Computed values

| Formula | Space group | Case | Method | Remark | Result |
|---|---|---|---|---|---|
| TaO2 | Fm-3m | at a pressure of 6 GPa | PET-OMAD-S (machine-learned potential) | - | enthalpy relative to the rutile structure 117.4 meV/atom |
| GaIn2P3 | P3m1 | - | HSE06@PBE | - | calculated smallest direct gap 1.457 eV |
| ordered MoS1.5Se0.5 | Pmn21 | - | rev-vdW-DF2 | - | formation energy -0.94 eV per atom |
| In2AgLiTe4 | I-4 | - | PBEsol | doubtful | static dielectric constant 11.8 |
| cubic CdKF3 | Pm-3m | - | LDA | doubtful | hole mass (harmonic mean over directions) 0.929 m_e |
| PdIn | Pm-3m | at 9 GPa | PBE | - | volume 16.9 Å³ per atom |
| YMnBi2 | I4/mmm | - | PBE | - | formation energy -0.29 eV per atom |
| Al3Ir | R-3m | - | r2SCAN | - | density 7.532 g/cm³; mean distance to the nearest neighbour 2.623 Å; lattice constant a 2.878 Å; lattice constant c 25.19 Å; mean distance from the Ir site to its 6 nearest neighbours 2.567 Å |